Zr6AlN (R-3); r2SCAN meta-GGA; density of states within about 0.2 eV of the Fermi energy: 0.851 states/eV per atom
Cd₅SSeTe₃ (Cm); DFT (PBEsol); compression modulus: 46 GPa
MoKCs₂Br₆ (Fm3̄m); PBEsol+DMFT; highest long-lived on-site d-electron moment in the paramagnetic (PM) phase: 2.860 μ_B; largest unscreened (instantaneous) d-shell local moment: 3.057 μ_B
NbMnO₄ (I4̄m2); DFT (PBEsol); polycrystalline shear wave velocity: 3.225 km/s; Debye temperature from elastic constants: 473.1 K
Al₂Zn₂La (I4/mmm), mercury dopant on an aluminum site (HgAl), 1 in 10; DFT-LDA (remark: doubtful: it includes the strain energy of another functional's geometry); substitution energy E_sub: 0.26 eV
AlTi₃C₂ (P6₃/mmc), arsenic dopant on an aluminum site (AsAl), 1 in 8; r2SCAN+rVV10; density of states within about 0.4 eV of the Fermi energy: 0.293 states/eV per atom
Sc₆N₅(110) surface (C2/m), 9.1 Å film; DFT (PBEsol); density of states within about 0.2 eV of the Fermi energy: 0.563 states/eV per atom
Al₃Zn₃Hf (R3̄m); DFT-LDA (remark: doubtful: it includes the strain energy of another functional's geometry); E_form: -0.13 eV per atom
ScAlNa₂Te₄ (P2/m); r2SCAN meta-GGA (remark: doubtful: the gap is so narrow that the bands may be inverted); conduction-band effective mass: 0.35 m_e
ZnHg₂CdS₄ (I4̄2m); mBEEF; theoretical E_g^dir: 0.960 eV
Al₈Ti₂₄C₁₅P (P3m1); DFT (PBEsol); density of states within about 0.4 eV of the Fermi energy: 0.335 states/eV per atom
Y2PdGa (P4/mmm), (110) surface, 4.9 Å film; HISS (remark: doubtful: it includes the strain energy of another functional's geometry); surface energy γ: 1.14 J/m2
Tl₂NaKBr₄ (P2/m), cadmium dopant on a thallium site (CdTl) (site 1 of 2), 1 in 8; HSE06 hybrid DFT (remark: doubtful: it includes the strain energy of another functional's geometry); substitution energy E_sub: 1.50 eV
Nb₂ZrCN₂(101̄0) surface (P3̄m1), 10.9 Å film; r2SCAN meta-GGA; electron work function: 4.08 eV
PtScMg(001) surface (Pnma), 16.5 Å film; r2SCAN+SOC; theoretical VBM–CBM gap: 0.00 eV
MoSi2-type AlAu₂(100) surface, 10.0 Å film; r2SCAN meta-GGA; surface energy γ: 1.28 J/m2
Sn₂La₉Mg (P4/mmm), neutral lanthanum vacancy (VLa) (site 4 of 4), 24-atom cell, from the pure elements; r2SCAN meta-GGA; defect formation energy: 1.22 eV
TiGe₃O₈ (P2/m), neutral oxygen vacancy (VO) (site 4 of 4), 48-atom cell, from the pure elements; HSE06 hybrid DFT (remark: doubtful: it includes the strain energy of another functional's geometry); defect formation energy: 5.19 eV
Ge (P43212); GFN1-xTB (tight binding); theoretical VBM–CBM gap: 0.52 eV
Rb2PdHg2Cl8 (C2/m), S substituting for Cl (1-fold site), 1 in 16; PBEsol+DMFT; highest long-lived on-site d-electron moment in the paramagnetic (PM) phase: 0.340 μ_B; largest unscreened (instantaneous) d-shell local moment: 0.984 μ_B
Zn₂Cd₄S₃Te₃ (P3m1), neutral interstitial oxygen atom (Oᵢ), 36-atom cell; HSE06 hybrid DFT; theoretical largest spacing between adjacent energy levels near the Fermi level: 1.393 eV; theoretical energy of the lowest unoccupied state relative to the highest occupied state: 1.393 eV
Ru2NiCu (P4/mmm), Fe substituting for Cu, 1 in 9; DFT (PBEsol); density of states within about 0.4 eV of the Fermi energy: 1.252 states/eV per atom; spin polarization around the Fermi energy: -0.39 %; largest local magnetic moment (spin contribution): 2.192 μ_B
ScTe₃, neutral tellurium vacancy (VTe) (6-fold site) in a sheet, 32-atom cell, Sc-rich; mBEEF (remark: doubtful: it includes the strain energy of another functional's geometry); defect formation energy: -0.70 eV
Na₄KI₅(100) surface (Immm), 4.6 Å film; r2SCAN+D3(BJ)-ATM; surface energy γ: 0.26 J/m2